derived from perturbation theory for the dielectric response (r²SCAN) gives SbS2 (C2/m) a largest principal refractive index of 3.60 and a mean Born charge of Sb of 4.52 e.